First-principles data

## MoSi2 (I4/mmm), interstitial P, under 1 bar of P2, if no compound forms
RPBE on rescaled r²SCAN geometries results
remark: not checked against measurements
log10 of the phosphorus solubility (atoms per host atom) at 100 °C: -68.9
log10 of the phosphorus solubility (atoms per host atom) at 400 °C: -40.2
log10 of the phosphorus solubility (atoms per host atom) at 800 °C: -26.8

## ZrN (Fm-3m, #225), phosphorus in an interstitial position, host N forced off its site and replaced there by P, exposed to 1 bar PH3 + 1 bar H2, compound formation suppressed
r²SCAN+rVV10 on rescaled r²SCAN geometries results
remark: not checked against measurements
log10 of the phosphorus solubility (atoms per host atom) at 100 °C: -73.8
log10 of the phosphorus solubility (atoms per host atom) at 400 °C: -40.5
log10 of the phosphorus solubility (atoms per host atom) at 800 °C: -24.9

## AlCo (Pm-3m, #221), phosphorus in an interstitial position, PH3 and H2 partial pressures of 1 bar each, compound formation neglected
RPBE on rescaled r²SCAN geometries results
remark: not checked against measurements; run without spin, though r2SCAN would give the crystal moments; the small cell strains the interstitial, raising its energy
log10 of the phosphorus solubility (atoms per host atom) at 100 °C: -70.5
log10 of the phosphorus solubility (atoms per host atom) at 400 °C: -38.5
log10 of the phosphorus solubility (atoms per host atom) at 800 °C: -23.6

## RuO2 (P42/mnm), interstitial P, under 1 bar each of PH3 and H2, if no compound forms
PBEsol on rescaled r²SCAN geometries results
remark: not checked against measurements; run without spin, though r2SCAN would give the crystal moments; beyond the dilute limit, so only a formal value
log10 of the phosphorus solubility (atoms per host atom) at 400 °C: -1.9
log10 of the phosphorus solubility (atoms per host atom) at 800 °C: -1.1